wurtzite GaN (P63mc), Fe on Ga's site next to Sn on Ga's site, charge +1, spin 5/2, about Cs symmetry, nucleus: Fe with 4 N at 1.95 to 1.99 Å, part of the defect and with the most spin | HSE (remark: transition-metal guests' couplings missed their lab check; the orbital term is left out, and may be large) | isotropic component of the ⁵⁷Fe A tensor: -15.2 MHz | anisotropic ⁵⁷Fe hyperfine coupling constant b (A∥ = a + 2b): 0.04 MHz
beta-Ga2O3 (C2/m), Al on Ga's site next to Fe on Ga's site, charge +1, spin 2, on the Ga site with 6 O at a mean 2.00 Å and the Ga site with 6 O at a mean 2.00 Å, about C1 symmetry, nucleus: Fe with 6 O at 1.86 to 2.18 Å, part of the defect and with the most spin | HSE (remark: transition-metal guests' couplings missed their lab check; the ground state is unsure; the orbital term is left out, and may be large) | isotropic component of the ⁵⁷Fe A tensor: -16.5 MHz | anisotropic ⁵⁷Fe hyperfine coupling constant b (A∥ = a + 2b): 3.42 MHz